Computed values

amorphous In-Zn mixed oxide with a molar In-to-Zn ratio of 5:1, In atom (bonded to 4 O; 3.24 Å from the defect) at an O vacancy (charge +2; the missing O was bonded to 3 In; nearest metals In at 2.3 Å, In at 2.5 Å, In at 2.8 Å, In at 3.2 Å and In at 3.2 Å) by DFT-r2SCAN (remark: not checked against measurements; a learned potential made the glass; without the cell's charged background, about 0.2 eV higher per unit of positive charge; with the core hole its sign may differ) -> ΔE_B(In 1s, initial state) with respect to the pristine-film In average 0.85 eV, ΔE_B(In 1s, initial state) with respect to the same site in the defect-free cell 0.24 eV